First-principles data

Crystal & Case & Method & Remark & Result \\
\hline
amorphous SiO2 with 4.1 OH per nm² & C atom (in a molecule with no bond to the surface; bonded to 2 H and 2 C; 0.4 Å below the adsorbate-free surface's top heavy atom) of intact adsorbed BuSH, coverage 0.69 per nm² & PBEsol ΔSCF on r2SCAN+rVV10 geometries & not checked against measurements; one small patch, and a learned potential made the glass; the surface is metastable, as it has a lower form & core-level C 1s binding-energy shift (relative to C bonded to 2 H and 2 C in gaseous BuSH, 1.52 and 1.53 Å from its heavy neighbours) -0.35 eV \\
bare Ru(0001) & C atom (in C2H4; bonded to 2 H and C, and to 2 Ru of the surface; one of 2 alike) of the adsorbed product of the step Et* → CH2=CH2* + H* (earlier: Et is adsorbed alone), coverage 0.99 per nm² & RPBE ΔSCF on r2SCAN+rVV10 geometries & not checked against measurements; the product may have lower forms & core-level C 1s binding-energy shift (relative to C bonded to 3 H and C in gaseous C2H6, after adding the adsorbate-free surface's work function) -1.50 eV \\
amorphous HfO2 with 6.7 OH per nm² & C atom (bonded to 3 H and Si; one of 3 alike) of intact adsorbed SiMe3(OMe), coverage 0.84 per nm² & PBEsol ΔSCF on r2SCAN+rVV10 geometries & not checked against measurements; one small patch, and a learned potential made the glass & core-level C 1s binding-energy shift (relative to C bonded to 3 H and Si in gaseous SiMe3(OMe)) -0.86 eV \\
Si(100)-p(2×2) (clean, buckled dimers) & C atom (in C2H6N; bonded to 3 H and N; one of 2 alike) of the adsorbed product of the step HfCp(NMe2)3 → Hf(C5H5)(NMe2)2* + NMe2*, coverage 0.85 per nm² & PBEsol ΔSCF on r2SCAN+rVV10 geometries & not checked against measurements; the product may have lower forms & core-level C 1s binding-energy shift (relative to C bonded to 3 H and N in gaseous HfCp(NMe2)3) -0.36 eV \\